DFT results

Q: What does DFT-PBEsol give for In3GaPAs3 (Cm)?
A: The mean atomic volume is 26.1 Å3/atom.

Task: estimate the HSE03 result for Ba2TiSnO6 (No. 225).
Answer: calculated widest gap in the density of states around EF 4.317 eV and calculated energy separation between the highest filled and lowest empty states 4.317 eV

Task: estimate the DFT-HSE06 result for the (0 1 0) facet of In4GaAs2Sb3 (No. 44) (8.9 Å slab).
Answer: CBM depth below vacuum 4.02 eV

Q: What does DFT (LDA) give for the (1 1 0) facet of Rh2ZnGe (No. 123) (4.2 Å slab) (remark: doubtful: it includes the strain energy of another functional's geometry)?
A: The surface formation energy is 1.75 J/m².

Q: What does DFT-HSE06 give for a substitutional As impurity at the S site (site 3 of 4) in PbCd7S8 (No. 38) (12.5% As-doped)?
A: The calculated widest gap in the density of states around EF is 0.667 eV and the calculated energy separation between the highest filled and lowest empty states is 0.000 eV.

Task: estimate the DFT-HSE06 result for the (100) surface of RhCuSe4 (P2/m) (19.2 Å film).
Answer: vacuum work function 6.21 eV

Task: estimate the DFT-PBEsol result for a substitutional Si impurity at the Al site in Nb6PtAl (No. 200) (1 in every 4 substituted).
Answer: ΔE_sub -0.71 eV

Q: What does DFT-r2SCAN give for Ca2AuGa (No. 225)?
A: The a-axis length is 7.254 Å.

Q: What does DFT-r2SCAN give for the (0 1 0) facet of TiMn2Pt3 (No. 65) (11.8 Å slab) (remark: not the ground state; doubtful)?
A: The magnetic moment per atom is 1.32 μ_B/atom.

Task: estimate the DFT-r2SCAN result for a substitutional As impurity at the Te site (5-fold site) in Na2PtTe2 (No. 36) (1 in every 12 substituted).
Answer: ΔE_sub 1.09 eV

Q: What does HISS give for the (1 1 0) facet of NiNbO4 (No. 109) (9.3 Å slab)?
A: The CBM depth below vacuum is 7.35 eV.

Task: estimate the HISS result for the (1 1 0) facet of V3Au2 (No. 139) (4.3 Å slab) (remark: doubtful: it includes the strain energy of another functional's geometry).
Answer: surface formation energy 1.65 J/m²